Formula	Symmetry	Method	E_f [eV atom⁻¹]
Ge1 Sc1 Ta6	Cmcm, orthorhombic	r2SCAN	-0.2